DFT results

Within r²SCAN+rVV10, CsCo3Ge4 [R-3m] is found to have a density ρ of 6.57 g cm⁻³, an energy relative to competing phases of 115 meV/atom, an E_coh of 4.07 eV atom⁻¹ and a N(E_F) of 0.32 per eV per atom.

BaCo2Al9 [P6/mmm] was studied in DFT-r2SCAN, where its density ρ equals 3.89 g cm⁻³, its energy relative to competing phases equals -61 meV/atom, its E_coh equals 4.07 eV atom⁻¹ and its N(E_F) equals 0.13 per eV per atom.

Ga3Zr8Si5Te8 [P-4m2] was studied in DFT-r2SCAN, where its density ρ equals 5.40 g cm⁻³, its energy relative to competing phases equals 171 meV/atom, its E_coh equals 4.70 eV atom⁻¹ and its N(E_F) equals 0.42 per eV per atom.

Within r²SCAN+rVV10, Ba2HfSnO6 [Fm-3m] is found to have a density ρ of 7.82 g cm⁻³, an energy relative to competing phases of -9 meV/atom and an E_coh of 6.33 eV atom⁻¹.

Within DFT-r2SCAN, La2Co2Si2I [P-4m2] is found to have a density ρ of 5.76 g cm⁻³, an E_coh of 4.89 eV atom⁻¹ and a N(E_F) of 0.488 per eV per atom.

Ta5HgBi2 [P4/mmm] was studied in DFT-r2SCAN, where its density ρ equals 13.75 g cm⁻³, its energy relative to competing phases equals 24 meV/atom, its E_coh equals 5.58 eV atom⁻¹ and its N(E_F) equals 0.62 per eV per atom.

Within r²SCAN+rVV10, Cs4Zr5O12 [R-3m] is found to have a density ρ of 5.42 g cm⁻³, an energy relative to competing phases of 59 meV/atom and an E_coh of 6.33 eV atom⁻¹.

AgCu2PSe4 [I-42m] was studied in DFT-r2SCAN, where its density ρ equals 5.55 g cm⁻³, its energy relative to competing phases equals 0 meV/atom and its E_coh equals 3.21 eV atom⁻¹.